Task: estimate the DFT-r2SCAN result for (100) cleavage through a layer of substitutional Sb on Si sites in silicon [Fd-3m] (Γ_Sb = 1.69 nm⁻² (1 per 4 primitive 2D cells), cell charge q = 0, cleaved between atomic planes spaced by 1.36 Å).
Answer: cohesive stress at a rigid separation of 2.2 Å 4.58 GPa

Task: estimate the harmonic transition-state theory on RPBE//rev-vdW-DF2 result for the reaction Hf(CH3O)(MeCp)2(CH3)(NH2)* → Hf(CH3O)(MeCp)2(CH3)* + NH2* on Hf/N-terminated HfN(100).
Answer: log10 of the forward rate constant in s⁻¹ at 200 °C 3.5, log10 of the forward rate constant in s⁻¹ at 300 °C 5.1, log10 of the forward rate constant in s⁻¹ at 400 °C 6.2 and log10 of the backward rate constant in site⁻¹ s⁻¹ at 300 °C and unit coverages 4.1

Task: estimate the rev-vdW-DF2 result for an adlayer of PtCp on Pt(111) (slab cell with a surface area of 1.69 nm²) (remark: not checked against measurements).
Answer: E_f per adsorbate at 0.6 nm⁻² (average, referenced to Pt(s), CH4(g) and H2(g)) 5.01 eV, E_f per adsorbate at 1.2 nm⁻² (average, referenced to Pt(s), CH4(g) and H2(g)) 5.13 eV, E_f per adsorbate at 2.4 nm⁻² (average, referenced to Pt(s), CH4(g) and H2(g)) 5.17 eV, E_f per adsorbate at 3.5 nm⁻² (average, referenced to Pt(s), CH4(g) and H2(g)) 5.38 eV, E_f per adsorbate at 4.1 nm⁻² (average, referenced to Pt(s), CH4(g) and H2(g)) 5.51 eV and E_f per adsorbate at 4.7 nm⁻² (average, referenced to Pt(s), CH4(g) and H2(g)) 5.65 eV

Q: What does LAK with a full core hole on r²SCAN geometries give for an O atom (neighbours Zn at 1.90 Å (which has 4 O), Zn at 1.92 Å (4 O), Zn at 2.00 Å (3 O), Zn at 2.00 Å (4 O); 2.61 Å from the defect) at an O vacancy (charge 0; the missing O was bonded to 4 Zn; nearest metals Zn at 1.6 Å, Zn at 1.7 Å, Zn at 1.8 Å, Zn at 2.5 Å and In at 3.0 Å) in amorphous In-Zn oxide (In:Zn = 1:5) (1 eV broadening, energy scale calibrated to ZnO's measured peak) (remark: such values missed their lab check; a learned potential made the glass; it may ionize in a larger cell)?
A: The oxygen K-edge XAS onset (0.25 Mb cross-section threshold) is 531.97 eV, the normalized first moment of the O K-edge XAS spectrum over 528–548 eV is 538.66 eV, the E_peak (O K-edge XAS, peak 1 of 3) is 533.6 eV, the photon energy of O K-edge absorption peak 2 of 3 is 538.1 eV and the O K-edge XANES peak position (peak 3 of 3) is 545.7 eV.

Q: What does DFT-r2SCAN give for the N–Si complex (N(O)–Si(Y)) in cubic yttria (charge +4, C1 symmetry, local vibrational mode: the highest of 6) (remark: its lab check passed, but had no case like this)?
A: The harmonic vibrational frequency is 966 cm-1, the ω_harm (defect ²⁸Si → ³⁰Si) is 963 cm-1 and the harmonic vibrational frequency with the defect's ¹⁴N replaced by ¹⁵N is 946 cm-1.

Q: What does RPBE//r²SCAN+rVV10 give for the reaction Zn(PMe3)2* + 2 F* → Zn vacancy + ZnF2(PMe3)2(g) at a top Zn atom (originally bonded to 5 F) on ZnF2(110) (1.65 nm² slab cell) (remark: not checked against measurements; a state may be metastable)?
A: The desorption energy of the etching product is 1.42 eV.

Q: What does rev-vdW-DF2 give for a parallel bilayer of MoS2 sliding from AbA BcB to AbA CaC stacking (at -4% biaxial strain, sites lettered from the bottom, anions in capitals) (remark: not checked against measurements)?
A: The maximum interlayer shear stress is 488 MPa.

Q: What does HISS give for P on Si's site next to interstitial H in alpha-quartz SiO2 [P3221] (net spin 1 μB at charge +1 and 0 μB at charge 0, in a metastable form at charge +1) (remark: one charge is never the lowest (negative U); one vibration describes it poorly; from an extrapolated curve; such barriers missed their lab check, and real ones can be far lower)?
A: The height of the crossing point above the initial-state minimum in the configuration coordinate diagram, hole capture at q = 0 is 0.01 eV.

Q: What does transition-state theory on RPBE with PBEsol's prefactor give for one adsorbed Y atom on an Rh(110) substrate (remark: the same calculation in r2SCAN+rVV10 missed its lab check on barriers; the prefactor is assumed, and may be tenfold off)?
A: The rate constant kex(25 °C) per path for exchange with a surface atom is 970 s⁻¹, the rate constant kex(100 °C) per path for exchange with a surface atom is 64000 s⁻¹, the rate constant kex(250 °C) per path for exchange with a surface atom is 7.6e+06 s⁻¹ and the rate constant kex(400 °C) per path for exchange with a surface atom is 1.1e+08 s⁻¹.

Task: estimate the DFT-HSE06 result for S on C's site next to a vacancy of Si in 4H-SiC [P63mc] (4H polytype, charge 0, spin 1, on the hexagonal site of C and the hexagonal site of Si, about Cs symmetry, nucleus: Si with 4 C at 1.83 to 1.91 Å, 1.83 Å from the atom with the most spin, mean of 2 alike, the higher in isotropic coupling's size of 2 such) (remark: the isotropic part lacks core polarization).
Answer: ²⁹Si A-tensor principal component of least magnitude 12.6 MHz, ²⁹Si principal hyperfine coupling constant (intermediate in magnitude) 13.8 MHz and silicon-29 hyperfine interaction along the principal axis of strongest coupling 14.5 MHz

Q: What does PBEsol on HSE06 geometries give for an O vacancy with added N (charge +5; 2.8 Å into the amorphous InGaZnO4 from the interface; nearest its centre are N at 0.0 Å, O at 1.2 Å and O at 1.2 Å) in a stack of model 2 of the amorphous SiO2/amorphous InGaZnO4 heterostructure (remark: atoms' shifts narrowly missed their lab check; one small model of the interface; includes a wider rearrangement of the stack; an unsure alignment; atoms move off their sites; the defect has rebonded away from its first site)?
A: The initial-state shift in the 2p binding energy of one gallium atom caused by the defect centered 3.3 Å away is 1.15 eV, the defect-induced initial-state O 1s binding-energy shift for one atom 3.4 Å from the defect center (lower-valued of 2 site types at that distance) is 0.48 eV, the defect-induced initial-state O 1s binding-energy shift for one atom 3.4 Å from the defect center (higher-valued of 2 site types at that distance) is 0.61 eV and the initial-state shift in the 1s binding energy of one oxygen atom caused by the defect centered 3.7 Å away is 1.57 eV.

Task: estimate the DFT-r2SCAN result for a suspended (010)-oriented film, 1.24 nm in thickness, of titanium disilicide [Fddd] (a the smallest lattice constant and c the largest, thickness 18 atomic layers, Si outermost on each face with the cut 0.72 Å above the next Ti layer, ordered one-sided adsorption of 4.9 O atoms per square nanometer on top, conduction parallel to [10-1] at 300 K) (remark: not checked against measurements).
Answer: ballistic-limit G/W 6.65 G₀/nm, ballistic conductance normalised to cross-sectional area 0.417 ×10¹⁵ S/m², area-normalized ballistic conductance relative to bulk 0.716, CRTA conductivity divided by the bulk value at identical τ 0.501 and ballistic conductance normalized to the clean-film value in the same crystallographic direction 0.904

Task: estimate the CCSD(T)//ωB97X-D3(BJ) result for the gas-phase dissociation BCl2(Me-amd) → BCl(Me-amd) + Cl (Me-amd: N,N'-dimethylacetamidinato) (remark: not checked against measurements).
Answer: energy required to break the bond at T = 0 K 4.46 eV

Task: estimate the HSE06 on r²SCAN geometries result for an O atom (bonded to 2 In and 1 Zn; to 2 In and 2 Zn without the defect; 2.70 Å from the defect) at an O vacancy holding two H (charge 0; as two H on metals; the missing O was bonded to 2 In and 1 Zn; nearest metals Zn at 1.8 Å, In at 1.9 Å, In at 2.4 Å, In at 3.1 Å and Zn at 3.6 Å) in amorphous indium zinc oxide with an atomic In:Zn ratio of 1:2 (remark: such values missed their lab check; a learned potential made the glass).
Answer: C_Q(¹⁷O) 4.81 MHz

Task: estimate the G0W0@ωB97X-D3(BJ)//ωB97X-D3(BJ) result for gaseous Si(OMe)3(OCH2CF3) (name: trimethoxy(2,2,2-trifluoroethoxy)silane).
Answer: binding energy of occupied level 1, counted from the highest, with levels of like energy grouped 11.1 eV, binding energy of occupied level 2, counted from the highest, with levels of like energy grouped 11.5 eV, binding energy of occupied level 3, counted from the highest, with levels of like energy grouped 11.8 eV, binding energy of occupied level 4, counted from the highest, with levels of like energy grouped 12.1 eV, binding energy of occupied level 5, counted from the highest, with levels of like energy grouped 12.2 eV and binding energy of occupied level 6, counted from the highest, with levels of like energy grouped 12.6 eV

Q: What does DFT (LDA) give for HfO2:(La,Nb) in the polar Pca2₁ phase, on 6.25% and 6.25% of cation sites respectively ((001) epitaxial film, biaxial strain of -2%, alloy modelled by one Hf28La2Nb2O64 SQS, spatially uniform switching via a tetragonal structure) (remark: the same calculation in r2SCAN+rVV10 missed its lab check; real films switch at far lower fields)?
A: The Ec (intrinsic, max. path slope, forward) is 12.1 MV/cm and the intrinsic coercive field from the maximum slope of the switching path, backward is 13.5 MV/cm.